Relaxed structures from a DFT study of Ge on Al's site in InAl7N8 (Cm)

They can include metastable forms and reference structures, such as a clean host or a free molecule. Learned potentials proposed many of the starting structures, and made any amorphous part.

A periodic cell (Al27GeIn4N32, charge -1), relaxed in r2SCAN with forces of up to 0.15 eV/Å left:
64
Lattice="-5.0701 6.3149 5.4776 5.0701 6.3149 -5.4776 -5.1002 6.3149 -5.4806" pbc="T T T"
Al -0.04 10.967 -8.205
N -0.734 9.425 -7.431
Al -2.618 9.464 -7.309
Al -2.569 12.578 -7.289
Al -2.734 15.842 -7.292
N -0.725 12.376 -7.246
N -3.152 9.47 -5.453
In 0.02 9.513 -5.487
Al -0.05 12.659 -5.478
Al -0.007 6.297 -5.444
N 1.946 6.32 -5.425
In -5.071 6.351 -5.405
Al -5.103 9.471 -5.381
N 2.137 9.461 -5.442
N -3.008 12.631 -5.448
Al -5.14 15.792 -5.434
N -3.209 15.785 -5.424
Al -2.466 7.887 -4.574
N -0.595 7.787 -4.509
N -5.748 10.969 -4.475
Al -2.549 11.057 -4.519
N -0.68 11.18 -4.451
Al -2.563 14.21 -4.511
N -5.764 14.319 -4.463
N -5.753 17.256 -4.466
Al 2.556 7.897 -4.45
N -5.711 8.022 -4.304
N -2.931 7.902 -2.789
N -3.179 4.701 -2.71
Al -0.023 4.713 -2.732
N 1.867 4.717 -2.724
Al -0.043 7.869 -2.735
N 1.877 7.869 -2.671
N -3.189 11.036 -2.699
Al -5.115 11.114 -2.732
Al -0.045 11.104 -2.714
Al -5.097 14.222 -2.723
N -3.186 14.224 -2.695
Ge -5.026 7.968 -2.381
N -0.688 6.283 -1.973
N -6.007 9.765 -1.94
N -0.718 12.645 -1.894
Al -2.491 3.147 -1.803
N -0.577 3.137 -1.767
Al -2.569 6.304 -1.844
Al -2.467 9.467 -1.828
N -0.55 9.487 -1.812
Al -7.585 12.623 -1.834
Al -2.599 12.635 -1.799
N -5.658 12.677 -1.811
In -5.071 9.409 -0.088
N -3.143 6.31 0.01
In -0.002 6.33 -0.019
N -2.934 9.483 0.006
N -8.03 12.62 -0.002
Al -2.544 7.895 0.946
Al -7.598 11.037 0.948
Al -2.531 4.745 0.964
Al -2.531 11.043 0.964
N -5.719 11.128 1
N -5.769 7.78 1.051
N -3.239 4.802 2.738
Al -5.093 7.871 2.774
N -3.178 7.873 2.761
